Simulation summary

Compound; Symmetry; System; Method; Remark; Zero-phonon line (ZPL) for hole capture at q = 0 [eV]; Reorganisation energy λ for hole capture by a centre of charge 0 [eV]; ⟨ħω⟩ (h⁺ capture, initial q = 0) [meV]; ΔEb (classical, nonradiative hole capture, q = 0) [eV]; Luminescence band maximum for radiative capture of a hole by the defect with charge 0 [eV]; Free-to-bound emission linewidth at 300 K (hole capture in charge state 0) [eV]
β-Li3PO4; Pmn21; Pm on Li's site, site 2a at 0 0.16 0; r²SCAN with HSE06 band edges; further charges may be stable; 4.92; 2.48; 51; 0.60; 2.45; 0.96